Simulation summary

compound	system	functional	remark	molecular adsorption energy (negative if bound) [eV]
NH2/NH-terminated amorphous Si3N4 (4.3 NH2/nm², 4.3 NH/nm²)	Mo(CO)6 adsorbed on a full inhibitor layer of pivalic acid (bound by tBuCOOH + NH2* → C5H9O2* + NH3; 3.4 per nm²), less one molecule per cell,, A = 1.16 nm² per cell	HSE06-D3(BJ)//r2SCAN+rVV10	not checked against measurements; one patch of a glass that a learned potential made; the slab has a lower form	-0.66
amorphous SiO2 with 4.1 OH per nm²	Si2H6 adsorbed, 1.45 nm² cell	HSE06-D3(BJ)//r2SCAN+rVV10	not checked against measurements; one patch of a glass that a learned potential made; the slab has a lower form	-0.66
clean TiN (100) facet	Mo(C6H6)2 adsorbed on a full inhibitor layer of butanethiol (bound by BuSH → C4H9S* + ½ H2; 5.6 per nm²), less one molecule per cell,, A = 1.78 nm² per cell	rev-vdW-DF2//r2SCAN+rVV10	not checked against measurements; a structure isn't fully relaxed; the reference layer relaxed to a lower form	-0.52
bare W(110)	bis(tert-butylimido)bis(dimethylamido)molybdenum adsorbed on a full inhibitor layer of trimethoxy(propyl)silane (bound by Si(nPr)(OMe)3 → SiC5H13O2* + CH2O* + ½ H2; 2.0 per nm²), less one molecule per cell,, 1.48 nm² cell	r2SCAN+rVV10	not checked against measurements; the reference layer relaxed to a lower form	-1.95
clean molybdenum (110) surface	bis(ethylbenzene)molybdenum adsorbed on a full inhibitor layer of bis(dimethylamino)dimethylsilane (bound by SiMe2(NMe2)2 → SiC6H17N2* + ½ H2; 2.0 per nm²), A = 1.54 nm² per cell	rev-vdW-DF2//r2SCAN+rVV10	not checked against measurements; a structure isn't fully relaxed	-0.73
clean ruthenium (0001) surface	tricarbonyl(1,3-cyclohexadiene)ruthenium adsorbed on a full inhibitor layer of (dimethylamino)trimethylsilane (bound by SiMe3(NMe2) → SiC5H14N* + ½ H2; 1.9 per nm²), less one molecule per cell,, A = 1.57 nm² per cell	r2SCAN+rVV10	not checked against measurements; the inhibitors move aside, over an unknown barrier	-4.02
amorphous Al2O3 with 7.2×10¹⁴ OH/cm²	MoOF4 adsorbed on a full inhibitor layer of (dimethylamino)trimethylsilane (bound by SiMe3(NMe2) + H* → SiC3H9* + C2H7N; 2.7 per nm²), A = 1.11 nm² per cell	r2SCAN+rVV10	not checked against measurements; one patch of a glass that a learned potential made; the slab has a lower form	-0.81
clean copper (111) surface	HfCl4 adsorbed on a full inhibitor layer of ethanol (bound by EtOH → C2H5O* + ½ H2; 4.7 per nm²), less one molecule per cell,, A = 1.48 nm² per cell	optB88-vdW//r2SCAN+rVV10	not checked against measurements; includes a rearrangement of the surface; the inhibitors move aside, over an unknown barrier	-2.31